Calculated properties

crystal & symmetry & method & electrons per atom (filled shells, Co 3d) & band centre from the valence band top (filled shells, Co 3d) [eV] & electrons per atom (filled shells, S 3p) & band centre from the valence band top (filled shells, S 3p) [eV] \\
\hline
MgCo2S4 & Fd-3m & r²SCAN & 7.6 & -1.42 & 4.8 & -3.27 \\